α-cristobalite SiO₂(101) surface with 4.9 single silanol groups/nm², reaction O-SiH2(NHtBu)* + OH → O-SiH(NHtBu)* + H2O (hydrogen abstraction by a radical; following O-H* + SiH2(NHtBu)2 → O-SiH2(NHtBu)* + tBuNH2; the grafted Si is bonded to one O of the surface), cell area 1.63 nm² | r2SCAN+rVV10 (remark: not checked against measurements; no saddle was found) | ETS − EIS (activation barrier from the start of the path): 0.00 eV | overall barrier for reaction and desorption, taken as the largest uphill energy difference from any earlier to any later state: 0.17 eV
bare AlAs(110), reaction SbH3(g) → SbH2* + H* (dissociative adsorption; SbH2 goes to the Al atom and H to the As atom) at two bonded surface atoms (bare Al and bare As), cell area 1.36 nm² | r2SCAN+rVV10 (remark: this method missed its lab check on barriers) | transition-state energy above the adsorbed reactants: 0.90 eV | TS energy relative to isolated reactants: 0.12 eV | activation energy of the backward reaction: 0.49 eV